DFT results

- ideal β-cristobalite BeF₂: DFT-r2SCAN density 1.73 g/cm³, energy above competing phases 22 meV/atom, cohesive energy 5.33 eV/atom; vs experiment: cohesive energy = 359.4 kcal/mol (β-cristobalite); BeF2 (amorphous): density = 1.986 g/cm³ (298 K)
- orthorhombic MnGeO₄ (space group Pmn2₁): r²SCAN+U density 5.71 g/cm³, energy above competing phases -1 meV/atom
- monoclinic LaNiAc₂O₆ (space group P2/m): DFT-r2SCAN density 7.83 g/cm³, energy above competing phases 88 meV/atom, cohesive energy 6.24 eV/atom
- monoclinic PrMn₂Sb₃O₁₂ (space group P2): DFT-r2SCAN density 5.83 g/cm³, energy above competing phases 41 meV/atom
- Fe2GeO4 (space group Fd-3m): r²SCAN+U density 5.49 g/cm³, energy above competing phases -43 meV/atom; vs experiment: density = 5.51 g/cm³ (spinel, X-ray density, natural brunogeierite)
- tetragonal MoNi₅Be₂ (space group I4/mmm): DFT-r2SCAN density 8.32 g/cm³, energy above competing phases 46 meV/atom, cohesive energy 4.77 eV/atom, states at Fermi level 0.48 per eV per atom
- trigonal Ru₂CuBe₃ (space group P3̄m1), spin-paired calculation: DFT-r2SCAN density 7.94 g/cm³, cohesive energy 4.89 eV/atom, states at Fermi level 0.38 per eV per atom
- monoclinic Na₂NiCoO₄ (space group P2/m): r²SCAN+U density 4.93 g/cm³, energy above competing phases 11 meV/atom
- trigonal B₇O₄ (space group P3̄m1): r²SCAN+rVV10 density 2.33 g/cm³, cohesive energy 6.45 eV/atom
- Cs2CaF4 (space group I4/mmm): DFT-r2SCAN density 4.23 g/cm³, energy above competing phases -2 meV/atom, cohesive energy 4.49 eV/atom
- hexagonal KLi₃Eu₂P₃ (space group P6̄m2): DFT-r2SCAN density 3.83 g/cm³, energy above competing phases 7 meV/atom, cohesive energy 3.24 eV/atom, states at Fermi level 0.75 per eV per atom
- NbWC2 (space group Pnma): DFT-PBE density 11.33 g/cm³, energy above competing phases 211 meV/atom, cohesive energy 7.92 eV/atom, states at Fermi level 0.27 per eV per atom
- ThCr2Si2-type TlCo₂S₂: DFT-r2SCAN density 6.81 g/cm³, energy above competing phases 54 meV/atom, cohesive energy 3.87 eV/atom, states at Fermi level 0.39 per eV per atom
- rhombohedral TlSrPbTaO₆ (space group R3): DFT-r2SCAN density 9.01 g/cm³, cohesive energy 5.40 eV/atom
- monoclinic NaFe₂O₄ (space group P2/m): r²SCAN+U density 4.05 g/cm³
- rhombohedral GaAlO₃ (space group R3c): DFT-PBE density 5.13 g/cm³, energy above competing phases 21 meV/atom, cohesive energy 5.47 eV/atom
- hexagonal TiTaP (space group P6̄2m): DFT-r2SCAN density 9.68 g/cm³, cohesive energy 6.25 eV/atom, states at Fermi level 0.897 per eV per atom
- C14 YbOs₂: DFT-r2SCAN density 17.56 g/cm³, energy above competing phases -172 meV/atom, cohesive energy 6.31 eV/atom, states at Fermi level 1.50 per eV per atom
- CaH2B2O5 (space group Pmn21): r²SCAN+rVV10 density 2.88 g/cm³, energy above competing phases 94 meV/atom, cohesive energy 5.69 eV/atom
- Ce3Pd3Bi4 (space group I-43d): DFT-PBE density 10.26 g/cm³, energy above competing phases -23 meV/atom, cohesive energy 4.23 eV/atom
- orthorhombic BeBrF (space group Cmc2₁): r²SCAN+rVV10 density 3.22 g/cm³, energy above competing phases 8 meV/atom, cohesive energy 4.41 eV/atom
- monoclinic As₂O₅ (space group C2/c): DFT-r2SCAN density 4.79 g/cm³, energy above competing phases 80 meV/atom, cohesive energy 3.98 eV/atom; vs experiment: As2O5 (P212121): cohesive energy = 4.0329 eV per atom (0 K); As2O5 (phase not stated): density = 4.32 g/cm³ (described as amorphous powder)
- Gd2Cu9Al8 (space group R-3m): DFT-r2SCAN density 6.50 g/cm³, energy above competing phases 22 meV/atom, cohesive energy 4.15 eV/atom, states at Fermi level 0.37 per eV per atom
- LiAcSe2 (space group R-3m): DFT-r2SCAN density 5.78 g/cm³, energy above competing phases 76 meV/atom, cohesive energy 4.49 eV/atom
- cubic Li₂AuSb (space group F4̄3m): r²SCAN+rVV10 density 7.96 g/cm³, cohesive energy 3.02 eV/atom, states at Fermi level 0.05 per eV per atom
- Rb3TaTe4 (space group Cmc21): DFT-PBE density 4.33 g/cm³, energy above competing phases -65 meV/atom, cohesive energy 3.31 eV/atom
- cubic double perovskite Ba₂MgOsO₆: DFT-r2SCAN density 7.38 g/cm³, cohesive energy 5.56 eV/atom, states at Fermi level 0.47 per eV per atom
- triclinic BaFeAlSe₄ (space group P1̄): r²SCAN+rVV10 density 4.66 g/cm³, energy above competing phases 57 meV/atom, cohesive energy 4.31 eV/atom
- beta-ZrNBr: vdW-DF3-opt2 density 5.50 g/cm³, energy above competing phases -180 meV/atom
- cubic SmAg₄In (space group F4̄3m): DFT-r2SCAN density 9.48 g/cm³, energy above competing phases 10 meV/atom, states at Fermi level 0.03 per eV per atom
- triclinic AsO₂F (space group P1̄): r²SCAN+D4 density 3.93 g/cm³, energy above competing phases -27 meV/atom
- orthorhombic ZrNb₂B₂ (space group Pmmn), spin-paired calculation: DFT-r2SCAN density 7.20 g/cm³, cohesive energy 6.83 eV/atom, states at Fermi level 0.49 per eV per atom